DFT results

CuNi2 in P-3m1, +1.5% biaxial strain parallel to (0001), zero out-of-plane strain by PET-OMat-S (machine-learned potential) => strain-induced change in total energy 6.548 meV/atom, ⟨σ∥⟩ (tension positive) 6.008 GPa
bismite (Bi2O3), (001)-plane biaxial strain: +3% by PBEsol => strain-induced change in total energy 10.01 meV/atom, ⟨σ∥⟩ (tension positive) 3.111 GPa
L12 Co3Ti in Pm-3m, uniaxial strain ε = +0.8% along [111] by EAM (force field) => strain-induced change in total energy 0.568 meV/atom, uniaxial stress (tension positive) 1.804 GPa
27H-SiC in P3m1, +0.5% biaxial strain in the (0001) plane by r2SCAN => strain-induced change in total energy 0.993 meV/atom, ⟨σ∥⟩ (tension positive) 3.054 GPa
Au2InZr3 in P4/mmm, uniaxial strain ∥ [001]: +2%, transverse dimensions constant by PET-MAD-S 1.6 (machine-learned potential) => strain-induced change in total energy 3.326 meV/atom, uniaxial stress (tension positive) 2.548 GPa
MoNb3Ru2 in P4/mmm, uniaxial strain ε = -0.75% along [001] by revTPSS => strain-induced change in total energy 0.966 meV/atom, uniaxial stress (tension positive) -2.278 GPa
Pd2Pt7AuAg in Cm, +0.5% biaxial strain in the (010) plane by MACE-MPA-0 (machine-learned potential) => strain-induced change in total energy 0.339 meV/atom, ⟨σ∥⟩ (tension positive) 0.671 GPa
Au, +1.5% biaxial strain parallel to (111), zero out-of-plane strain by EAM (force field) => strain-induced change in total energy 8.215 meV/atom, ⟨σ∥⟩ (tension positive) 4.954 GPa
Ga3Al4P6As in R3m, +1.2% biaxial strain in the (0001) plane by PBEsol => strain-induced change in total energy 3.271 meV/atom, ⟨σ∥⟩ (tension positive) 2.154 GPa
GdMn2Si2 in I4/mmm, (001)-plane biaxial strain: +0.8% by SevenNet-l3i5 (machine-learned potential) => strain-induced change in total energy 1.366 meV/atom, ⟨σ∥⟩ (tension positive) 1.701 GPa
C2GeSc3 in P6_3/mmc, -2.25% biaxial strain parallel to (11-20), zero out-of-plane strain by MACE-MPA-0 (machine-learned potential) => strain-induced change in total energy 13.94 meV/atom, ⟨σ∥⟩ (tension positive) -6.822 GPa
Mn4NbW in P-3m1, (0001)-plane biaxial strain: +1% by PBEsol => strain-induced change in total energy 3.671 meV/atom, ⟨σ∥⟩ (tension positive) 4.728 GPa
As4Ga5P in Imm2, (001)-plane biaxial strain: +3% by PET-OMat-S (machine-learned potential) => strain-induced change in total energy 12.77 meV/atom, ⟨σ∥⟩ (tension positive) 2.855 GPa
HfS2Se4Sn2 in Cm, uniaxial strain ε = +0.8% along [010] by r2SCAN+D3(BJ) => strain-induced change in total energy 0.543 meV/atom, uniaxial stress (tension positive) 0.897 GPa
cubic KNbO3, uniaxial strain ε = +2% along [001] by PET-OMAD-S (machine-learned potential) => strain-induced change in total energy 5.463 meV/atom, uniaxial stress (tension positive) 6.733 GPa
Ge3Sc5 in P6_3/mcm, +3% biaxial strain parallel to (0001), zero out-of-plane strain by PET-OMAD-S (machine-learned potential) => strain-induced change in total energy 24.11 meV/atom, ⟨σ∥⟩ (tension positive) 6.111 GPa
AsIn6P5 in P31m, applied [11-20]–[1-100] shear of +1.5% by r2SCAN => strain-induced change in total energy 0.605 meV/atom, shear stress 0.498 GPa
AlAs4In5Sb2 in Pmm2, applied [010]–[100] shear of +3.6% by PBEsol => strain-induced change in total energy 1.928 meV/atom, shear stress 0.597 GPa
C2H12Ga2N2 in P2_1/c, applied [001]–[010] shear of +1.5% by rVV10 => strain-induced change in total energy 0.073 meV/atom, shear stress 0.119 GPa
CN2Na2 in C2/m, (001)-plane biaxial strain: +2% by PET-OMat-S (machine-learned potential) => strain-induced change in total energy 2.422 meV/atom, ⟨σ∥⟩ (tension positive) 1.386 GPa
Mo3Nb4V2 in P-3m1, (0001)-plane biaxial strain: -2% by r2SCAN (remark: doubtful) => strain-induced change in total energy 6.702 meV/atom
Ba2SrI6 in P-62m, -0.8% uniaxial strain along [11-20] by PET-OMat-S (machine-learned potential) => strain-induced change in total energy 0.163 meV/atom, uniaxial stress (tension positive) -0.160 GPa
GeIn2O6Pt in R3, uniaxial strain ε = +2.4% along [0001] by r2SCAN+D3(BJ) => strain-induced change in total energy 2.524 meV/atom, uniaxial stress (tension positive) 2.895 GPa
CsRb2RhO4 in I-4m2, -1% uniaxial strain along [001] by CHGNet 0.3.0 (machine-learned potential) => strain-induced change in total energy 0.163 meV/atom, uniaxial stress (tension positive) -0.214 GPa